First-principles data

- Ta3Ag [P4/mmm]: DFT-LDA density of electronic states g(E) within roughly 0.4 eV on either side of the Fermi level 0.844 states/eV per atom
- ScRuGa [Imma]: HISS density of electronic states g(E) within roughly 0.4 eV on either side of the Fermi level 0.430 states/eV per atom
- ZrGaSn2 [I4/mmm]: OFR2 density of electronic states g(E) within roughly 0.4 eV on either side of the Fermi level 0.637 states/eV per atom
- antiperovskite Lu3AlC: GGA-PBEsol density of electronic states g(E) within roughly 0.4 eV on either side of the Fermi level 0.415 states/eV per atom